Calculated properties

1. Cr6SnSi [P3]: GGA-PBEsol volume 12.2 Å³ per atom
2. MoIrCo6 [#123]: DFT-LDA (remark: doubtful: it includes the strain energy of another functional's geometry) formation energy 0.00 eV per atom
3. MoIr3 [#139]: DFT-LDA density of states within about 0.2 eV of the Fermi level 0.881 states/eV per atom, mean Fermi velocity 4.602 10⁵ m/s
4. Xe [Im-3m], at 1.5 GPa: r2SCAN+D3(BJ) onset of strong absorption (10 per μm) 7.869 eV, reflectance at 589 nm 6.323 %, refractive index at 589 nm 1.672, extinction coefficient at 589 nm 0.000, refractive index at 193 nm 1.966, extinction coefficient at 193 nm 0.000; vs experiment: Xe (solid, Fm-3m) at ambient pressure: refractive index = 1.443 (at 546.1 nm, solid at the triple point)
5. MnTiF6 [#148]: r²SCAN lattice constant a 5.201 Å, lattice constant c 13.88 Å, density 3.322 g/cm³, mean distance to the nearest neighbour 1.907 Å; vs experiment: MnTiF6 (VF3 type, R-3c): density = 3.09 g/cm³ (powder, X-ray density)
6. Hf6NO [#148]: PET-OMat-S (machine-learned potential) lowest optical phonon at the zone centre (negative if imaginary) 88.64 cm⁻¹
7. Cs2MgGe [#63]: SOGGA elastic Debye temperature 120.5 K
8. B6As5Sb [#6]: GFN1-xTB (tight binding) (remark: without LO-TO splitting) highest zone-center phonon 741 cm⁻¹
9. CoTiCl6 [R-3], on the lattice of MnTiCl6: HSE magnetic moment 0.38 μB per atom
10. NbS [#187], under uniaxial strain of +0.75% in the [1-100] direction: SCAN+rVV10 density of states within about 0.2 eV of the Fermi level 0.593 states/eV per atom, mean Fermi velocity 5.920 10⁵ m/s, energy relative to the unstrained cell 0.619 meV/atom, uniaxial stress, positive in tension 1.813 GPa
11. AgPAsN [#5], C2 atomic arrangement with 36% mixed pairs: GGA-PBEsol (remark: doubtful: the cells may differ in a second way, such as a distortion that only some of them made, so their differences needn't come from the stated change) density of states within about 0.4 eV of the Fermi level 0.259 states/eV per atom, energy relative to the I212121 order 35.54 meV/atom
12. Sn2TaZrO6 [R3m]: OFR2 formation energy -2.25 eV per atom
13. NbP2 [#12], -3% (010) biaxial strain: SG4 volume 14.9 Å³ per atom
14. Ca4Sn3O10 [#139]: HSE volume 13.3 Å³ per atom
15. Ge2SnSe2Te2 [C2/m]: vdW-DF-cx density of states within about 0.2 eV of the Fermi level 0.400 states/eV per atom
16. ZrPd3Ge2Si2 [#6]: DFT-LDA (remark: doubtful: it includes the strain energy of another functional's geometry) formation energy -0.48 eV per atom